First-principles data

Formula, Space group, experiment, Method, Remark, E_f [eV per atom]
ScSbSe2Te, P2/m, -, PBE+D3(BJ), -, -0.84
VCrB7C, Pm, -, r2SCAN, doubtful: it includes the strain energy of another functional's geometry, -0.18
CsCl-type ZrZn, -, -, PBEsol, -, -0.30
GeMoCSn, R3m, -, LDA, -, 0.59
wurtzite AlP, P63mc, "AlP (sphalerite, F-43m): formation enthalpy -166.6 kJ/mol, or -0.8633 eV/atom", r2SCAN, -, -0.74
ZnAuInO4, R3m, -, PBE+D3, doubtful: it includes the strain energy of another functional's geometry, -0.85
CdMgTe2, P3m1, -, PBEsol, -, -0.59
WC-type HfN, -, HfN (Fm-3m): formation enthalpy -1.914 eV/atom (298 K), PET-MAD-S 1.6 (machine-learned potential), -, -1.55